DFT results

K2TlLi3I3Br3 (No. 8) | DFT-PBE | hole mass (harmonic mean over directions): 0.925 m_e
CsRbSnCl6 (F-43m), neutral Cs-on-Rb antisite, 36-atom cell | DFT-HSE06 | calculated widest gap near the Fermi level: 3.915 eV | calculated gap between filled and empty levels: 3.915 eV
NaMgAs (No. 129), selenium replacing arsenic, 1 out of 8 | DFT-PBEsol (remark: doubtful: it includes the strain energy of another functional's geometry) | substitution energy: -0.13 eV
BiSbTe3 (R3m), sheet, 1 layer | PET-MAD-S 1.6+D3(BJ) (machine-learned potential) | cleavage energy: 0.35 J/m²
NaInF4 (11-20) surface (No. 166), 3.9 Å thick film | DFT (LDA) | electron affinity: 4.17 eV
SnSi5C6 (No. 156), neutral tin monovacancy, 48-atom supercell, elemental reference states | PET-OMat-S (machine-learned potential) | formation energy: 3.61 eV
copper(II) oxide, thin (101)-oriented layer, thickness ≈ 8 Å | DFT-r2SCAN (remark: doubtful: the cells may be in different spin or electronic states, so their differences needn't come from the stated change) | work function: 5.45 eV
ordered In0.875Al0.125N (No. 111), neutral aluminum interstitial, 32-atom supercell, elemental reference states | PBEsol+D3(BJ) (remark: doubtful: it includes the strain energy of another functional's geometry) | formation energy: 1.76 eV
β-silicon nitride (No. 176), sulfur replacing nitrogen (site 1 of 2), 1 out of 16 | SevenNet-0 (machine-learned potential) | substitution energy: 3.33 eV
rock-salt HfC (Fm-3m), (001) surface, 9.3 Å film | DFT-PBE | mean distance to the nearest neighbour: 2.273 Å | distance between the film's outermost nuclei: 6.981 Å | shortest distance between two atoms: 2.228 Å
SnPtS4 (No. 10), nanosheet, 2L | HSE06@PBE | electron affinity: 4.64 eV
TiSnSi2O8 (No. 156) | SevenNet-l3i5 (machine-learned potential) | highest zone-centre vibration of the computed cell: 1070 cm⁻¹